PBE+D4 run on LuTl3 [Pm-3m] finished: average band velocity magnitude at E_F = 6.904 10⁵ m/s
PBE+D3(BJ) run on CuAlOSe [Pmm2] finished: average band velocity magnitude at E_F = 3.726 10⁵ m/s
r2SCAN run on α′-Ag3In [Pm-3m] (remark: doubtful) finished: average band velocity magnitude at E_F = 13.05 10⁵ m/s
TPSS run on ordered Hf0.5Zr0.5N [P-6m2] (remark: doubtful) finished: average band velocity magnitude at E_F = 4.906 10⁵ m/s